Calculated properties

## Ga_Si near the interface of the SiO2-capped polar faces of Al0.25Ga0.75N, amorphous SiO2 on Al0.25Ga0.75N(000-1) (N face), interface no. 2, 1.2 Å from the interface into the SiO2, nearest neighbours 1 N + 3 O
HISS results
remark: one site in one model; a metastable level in HSE06; the same calculation in HSE06 missed its lab check
0/-1 CTL relative to the Al0.25Ga0.75N VBM: 1.09 eV

## a Ga vacancy near the interface of Si3N4 on the polar faces of Al0.25Ga0.75N, 3.2 Å into the Al0.25Ga0.75N from interface 1, the metal face, (0001), of Al0.25Ga0.75N against Si3N4, at a site bonded to 4 N
hybrid DFT (HSE06) results
remark: one site in one model; the defect moves or rebonds away from this site; this method missed its lab check
+4/+3 CTL relative to the Al0.25Ga0.75N VBM: 0.16 eV
Ec − E(+4/+3), Al0.25Ga0.75N: 3.56 eV
Fermi level above the amorphous Si3N4 VBM at which charge states +4 and +3 have equal formation energy: -0.62 eV
conduction band minimum of amorphous Si3N4 minus the (+4/+3) charge transition level: 5.06 eV
+3/0 CTL relative to the Al0.25Ga0.75N VBM: 0.99 eV
Ec − E(+3/0), Al0.25Ga0.75N: 2.73 eV